DFT results

The (110) facet of zinc-blende SiGe (F-43m, no. 216) (9.8 Å film, hydrogen-capped) was studied in HSE06@PBE, where its ionization potential (IP) equals 4.83 eV.
A freestanding sheet of MoS2 (under +1.5% of biaxial strain in its plane) was studied in DFT-PBE, where its ionization potential (IP) equals 5.89 eV.
Within DFT-HSE06, the (11-20) facet of Hg4ZnTe5 (R3m, no. 160) (4.5 Å film) is found to have an ionization potential (IP) of 5.56 eV.
A freestanding sheet of In2GaSe2S (Cm, no. 8) (1 layer) was studied in HSE06@PBE, where its ionization potential (IP) equals 6.49 eV.
Within DFT-PBEsol, the (11-20) facet of Al2PAs (R3m, no. 160) (3.9 Å film) is found to have an ionization potential (IP) of 5.85 eV.
The (11-20) facet of Al2NP (P3m1, no. 156) (10.5 Å film) was studied in DFT-HSE06, where its ionization potential (IP) equals 5.50 eV.
The (100) surface of ZrO2 (P42/nmc) (5.4 Å film) was studied in HSE06@PBE, where its ionization potential (IP) equals 5.86 eV.
Within DFT-PBEsol, the (111) surface of Ca2Si (Fm-3m) (8.3 Å film) is found to have an ionization potential (IP) of 2.87 eV.
Within DFT-PBEsol, the (111) facet of diamond cubic Si (12.6 Å film, hydrogen-capped) is found to have an ionization potential (IP) of 4.71 eV.
The (111) facet of antifluorite Na2S (Fm-3m, no. 225) (11.3 Å film) was studied in LAK, where its ionization potential (IP) equals 4.30 eV.
Within DFT-PBEsol, the (100) surface of Ga2AsCl (Pmn21) (4.0 Å film) is found to have an ionization potential (IP) of 5.27 eV.
The (11-20) facet of InAlPSb (P3m1, no. 156) (4.3 Å film) was studied in DFT-PBE, where its ionization potential (IP) equals 5.27 eV.
A freestanding sheet of MoSSe (P-3m1, no. 164) (5 layers) was studied in DFT-PBEsol (remark: doubtful), where its ionization potential (IP) equals 4.53 eV.
The (010) facet of CdAs (Pbca, no. 61) (7.8 Å film) was studied in PBE+D3, where its ionization potential (IP) equals 4.46 eV.
Within DFT-PBE, the (010) facet of MgZn2O3 (Imm2, no. 44) (19.4 Å film) is found to have an ionization potential (IP) of 6.16 eV.
Within r2SCAN+rVV10, the (110) facet of ThCl4 (I41/amd, no. 141) (11.9 Å film) is found to have an ionization potential (IP) of 8.52 eV.
The (010) facet of Pt2S2SeTe (Cm, no. 8) (3.8 Å film) was studied in DFT-r2SCAN, where its ionization potential (IP) equals 4.91 eV.
The (010) facet of Al2GeSiO7 (Cm, no. 8) (7.8 Å film) was studied in DFT-PBEsol, where its ionization potential (IP) equals 7.41 eV.
A sheet of Pt3SeS5 was studied in DFT-PBE (remark: doubtful), where its ionization potential (IP) equals 6.34 eV.
The (100) facet of SnGeSiN4 (P21/m, no. 11) (14.2 Å film) was studied in HSE06+D3(BJ), where its ionization potential (IP) equals 5.06 eV.
Within DFT-PBE, a (110) slab of HgTe (about 14 Å thick) is found to have an ionization potential (IP) of 4.91 eV.
Within LDA+SOC, a freestanding sheet of Al2TeSe (R3m, no. 160) (3 layers) (remark: doubtful) is found to have an ionization potential (IP) of 5.26 eV.
The (10-10) facet of InGaO3 II (11.4 Å film) was studied in DFT (LDA), where its ionization potential (IP) equals 6.30 eV.
Within DFT-HSE06, a sheet of InGaTe2 (Pm) (1 layer) is found to have an ionization potential (IP) of 5.80 eV.
When CdSe (wurtzite, P63mc) is measured, the ionisation energy is 6.62 eV ((110) face, photothreshold). The (110) surface of zinc-blende CdSe (F-43m) (10.9 Å film) was studied in DFT-r2SCAN, where its ionization potential (IP) equals 5.95 eV.
The (001) surface of alpha-cristobalite GeO2 (P41212) (7.3 Å film) was studied in DFT-PBE, where its ionization potential (IP) equals 8.09 eV.
The (11-20) surface of Ga4AlSb5 (R3m) (8.7 Å film) was studied in DFT-PBEsol, where its ionization potential (IP) equals 4.60 eV.
A freestanding sheet of BiSbTe3 (P2/m, no. 10) (1 layer) was studied in r2SCAN+rVV10, where its ionization potential (IP) equals 5.27 eV.
As measured, GaSe (phase not stated) has an ionisation energy of 5.4 eV. A freestanding sheet of β-GaSe (2 layers) was studied in PBE+D3(BJ), where its ionization potential (IP) equals 5.46 eV.
The (100) facet of Lu2Si3N4O3 (P-421m, no. 113) (3.8 Å film) was studied in DFT-PBE, where its ionization potential (IP) equals 5.26 eV.
Within LAK, the (010) facet of HfTiO4 (Pc, no. 7) (15.8 Å film) is found to have an ionization potential (IP) of 8.36 eV.
Within DFT-PBEsol, the (010) facet of Mg2CdO3 (Immm, no. 71) (8.9 Å film) is found to have an ionization potential (IP) of 5.02 eV.